Q: What does DFT-r2SCAN give for the O interstitial at the Σ9 [1-10](114) symmetrical tilt boundary in bcc Mo (uniaxial tensile strain along the GB normal at 0 K with fixed transverse dimensions, one oxygen atom per 0.21 nm² of GB, bicrystal of 36 sites, 4.5 Å wide at its narrowest, 14 Å between GBs) (remark: not checked against measurements)?
A: The segregation-induced change in ideal GB tensile strength relative to the clean GB is -20.2 %.

Task: estimate the DFT-PBEsol result for Bi substituting for Al at the Σ5 (210)[001] symmetric tilt grain boundary in fcc Al (one Bi atom per 0.18 nm² of boundary, pulled along its normal at 0 K with the lateral lattice held, 32-site bicrystal 4.0 Å across at its narrowest with boundaries 15 Å apart) (remark: not checked against measurements; the boundary with Bi gave way in part first, so it may depend much on the loading steps).
Answer: segregation-induced change in ideal GB tensile strength relative to the clean GB -38.6 %